First-principles data

With r²SCAN + spin-orbit coupling + Boltzmann transport with a constant mean free path, we obtain for α-MoSi2 [I4/mmm] (r2SCAN structure) (remark: the same calculation in r2SCAN missed its lab check) a Hall carrier concentration nH at 295 K (from the magnitude of the mean RH) of 1.17 ×10²² cm⁻³ and a μH/λ at 295 K (mean free path λ in nm) of 0.902 cm2/V·s.
Calculations on Y5Al3C4 [P4/mbm] (r2SCAN structure) with HSE06 + Boltzmann transport with a constant mean free path (remark: the same calculation in r2SCAN missed its lab check) yield a Hall carrier concentration nH at 295 K (from the magnitude of the mean RH) of 0.821 ×10²² cm⁻³ and a μH/λ at 295 K (mean free path λ in nm) of 2.33 cm2/V·s.